Simulation summary

CaO in P63/mmc | HSEsol | computed band gap 4.55 eV; vs lab value: CaO (NaCl type, Fm-3m): band gap = 7.0 eV (approximate value)
pyrochlore Er$_{2}$V$_{2}$O$_{7}$ | hybrid DFT (HSE06) (remark: 4f moments left out) | net magnetic moment 0.18 μB/atom
Ba3 Nb1 O13 Sc4 Sr2 in P$\bar{1}$, no. 2 | DFT (r2SCAN) (remark: the magnetic order is undecided) | net magnetic moment 0.04 μB/atom
Mg3 S1 Se2 in P$\bar{3}$m1, no. 164 | DFT (r2SCAN) | electronic permittivity by r2SCAN 5.47
Ge3 Mn1 Mo1 Nb1 Zr3 in Imm2, no. 44 | DFT (r2SCAN) | volume 17.9 Å³/atom
PbFCl-type DyOCl | DFT (r2SCAN) | bulk modulus 82 GPa
Cl1 F2 Sc1 in Cmcm, no. 63 | HSE06+D3 | computed least direct gap 5.93 eV | density 2.64 g/cm³ | energy above competing phases 45 meV/atom
Ge1 Hf3 N1 in Cmcm, no. 63, neutral vacant nitrogen site (Va$_{N}$), N-rich growth conditions | DFT (r2SCAN) | formation energy 4.36 eV
Cd5 Hg5 S6 Se4 in P2, no. 3 | r2SCAN+rVV10 | binding energy of a hydrogen-like donor 2.8 meV | orbital radius of a hydrogen-like donor 161.2 Å | static permittivity that screens a point charge 16.1
B6 O13 Zn4 in I$\bar{4}$3m, no. 217 | hybrid DFT (HSE06) | complexity factor of the electrons in HSE06 1 | electron mass in HSE06, in the lightest direction 0.67 mₑ | electron mass in HSE06, in the heaviest direction 0.67 mₑ | assured complexity factor of the electrons in HSE06 1 | assured density-of-states mass of the electrons in HSE06 0.65 mₑ | least vertical distance from the electrons' band to the next, near its edge, in HSE06, up to 5 eV 3.83 eV
Cs2LiGaAs2 in Ibam | G₀W₀@r2SCAN | computed band gap by G0W0 2.11 eV
Al1 Cu2 Pt1 in I$\bar{4}$m2, no. 119 | r2SCAN+rVV10 | volume 12.9 Å³/atom